Computed values

Formula, Case, Theory, Remark, Result
the aqueous oxidation of the Ge-Ge bond of GeH(GeH3)(SiH3)-GeH3 (a cluster model of SiGe) by H2O2, "3 further explicit waters, etchant at 1 mol/L, one-step oxidation", PBE0-D3(BJ)/SMD//B3LYP-D4, "this method missed its lab check; the change with temperature is unreliable; B3LYP-D4 and ωB97M-V disagree, so the saddle may be misplaced; ωB97M-V's barriers for Ge and SiGe are far above those from measured etch rates", decadic logarithm of the Eyring–Polanyi rate per bond in s⁻¹ at 80 °C with etchant at 1 mol dm⁻³ -11.9
"reaction SiH2(OH)-Si(OH)3 + OH⁻ (Si-Si cleavage, aqueous, Si cluster model)", "with 3 extra explicit water molecules and 1 M etchant, via an associative route", PBE0-D3(BJ)/SMD//B3LYP-D4, this method missed its lab check; the change with temperature is unreliable, decadic logarithm of the Eyring–Polanyi rate per bond in s⁻¹ at 80 °C with etchant at 1 mol dm⁻³ 3.8
"attack of aqueous F⁻, accompanied by NH4⁺, that breaks the Si–Si bond of the Si cluster model SiH(SiH3)2-SiH3", "1 M pre-complexed etchant, +3 explicit H2O, associative route", r2SCAN-D4/SMD//B3LYP-D4, this method missed its lab check; the change with temperature is unreliable, log10 of the Eyring rate constant per bond (s⁻¹) at 80 °C and 1 M preassociated etchant -7.9
aqueous-phase Si-N cleavage by HF + AcOH in Si(OH)3-NH2 (SiN cluster model), "1 M pre-complexed etchant, +3 explicit H2O, associative route", PBE0-D3(BJ)/SMD//B3LYP-D4, this method missed its lab check; the change with temperature is unreliable; ωB97M-V's Si-N barriers are far below those from measured etch rates, log10 of the Eyring rate constant per bond (s⁻¹) at 80 °C and 1 M preassociated etchant 10.2
aqueous cleavage of the Ti-N bond of Ti(NH2)3-NHTi(NH2)3 (a cluster model of a nitrogen-rich nitride of Ti) by HF, "pathway with the entering group first bound to the metal, at 1 M etchant with 3 more explicit waters", PBE0-D3(BJ)/SMD//B3LYP-D4, "this method missed its lab check; the change with temperature is unreliable; the metal has fewer neighbors than in many solids, so may react far more easily than its film; the metal may hold too few waters; ωB97M-V's barriers on metals are below measured ones; forms with a further bridge, which can be much lower, were left out", decadic logarithm of the Eyring–Polanyi rate per bond in s⁻¹ at 80 °C with etchant at 1 mol dm⁻³ 6.8
aqueous cleavage of the Si-O bond of Si(OH)3-OSO2OH (a cluster model of SiO2 in sulfuric acid) by water, associative reaction in pure water with 3 more waters included explicitly, PBE0-D3(BJ)/SMD//B3LYP-D4, this method missed its lab check; the change with temperature is unreliable, log10 of the Eyring rate constant per bond (s⁻¹) in pure water at 80 °C 6.7; log10 of the Eyring rate constant per bond (s⁻¹) in pure water at 160 °C 7.7
aqueous cleavage of the B-N bond of B(OH)2-NHB(NH2)2 (a cluster model of boron nitride) by water, associative reaction in pure water with 3 more waters included explicitly, ωB97M-V/C-PCM//B3LYP-D4, this method missed its lab check; the change with temperature is unreliable, log10 of the Eyring rate constant per bond (s⁻¹) in pure water at 80 °C -2.9; log10 of the Eyring rate constant per bond (s⁻¹) in pure water at 160 °C -1.8
reaction of the OH⁻ anion with Sc(OH)2(H2O)–OSc(OH)2(H2O) (model compound for Sc2O3) that cleaves the Sc–O linkage in water, "hydrolytic pathway, 1 M etchant, 3 added explicit waters", ωB97M-V/C-PCM//B3LYP-D4, "this method missed its lab check; the change with temperature is unreliable; the metal has fewer neighbors than in many solids, so may react far more easily than its film; the metal may hold too few waters; ωB97M-V's barriers on metals are below measured ones; forms with a further bridge, which can be much lower, were left out", decadic logarithm of the Eyring–Polanyi rate per bond in s⁻¹ at 80 °C with etchant at 1 mol dm⁻³ 4.9
the aqueous cleavage of the Si-O bond of Si(OSiH3)2F-OSiH3 (a cluster model of SiO2) by H3PO4, "3 further explicit waters, etchant at 1 mol/L, associative path", r2SCAN-D4/SMD//B3LYP-D4, this method missed its lab check; the change with temperature is unreliable, decadic logarithm of the Eyring–Polanyi rate per bond in s⁻¹ at 80 °C with etchant at 1 mol dm⁻³ 2.7; decadic logarithm of the Eyring–Polanyi rate per bond in s⁻¹ at 160 °C with etchant at 1 mol dm⁻³ 2.5
Ge–H bond oxidation in Ge(OH)3-H by aqueous H2O2, "3 additional explicit water molecules, 1 M etchant, stepwise oxidation", r2SCAN-D4/SMD//B3LYP-D4, this method missed its lab check; the change with temperature is unreliable; ωB97M-V's barriers for Ge and SiGe are far above those from measured etch rates, decadic logarithm of the Eyring–Polanyi rate per bond in s⁻¹ at 80 °C with etchant at 1 mol dm⁻³ -2.4
the aqueous cleavage of the Si-O bond of Si((CH2)3NH2)(OH)2-OSiH3 (a cluster model of a low-k film or a silane's monolayer) by OH⁻, "3 further explicit waters, etchant at 1 mol/L, associative path", PBE0-D3(BJ)/SMD//B3LYP-D4, this method missed its lab check; the change with temperature is unreliable, decadic logarithm of the Eyring–Polanyi rate per bond in s⁻¹ at 80 °C with etchant at 1 mol dm⁻³ 1.7
Si-O bond-breaking step in wet etching of low-k SiCOH (modeled by the Si(CH3)2(OH)-OH cluster) by HF in water, "with 3 extra explicit water molecules and 1 M etchant, via an associative route", ωB97M-V/C-PCM//B3LYP-D4, this method missed its lab check; the change with temperature is unreliable, decadic logarithm of the Eyring–Polanyi rate per bond in s⁻¹ at 80 °C with etchant at 1 mol dm⁻³ -3.0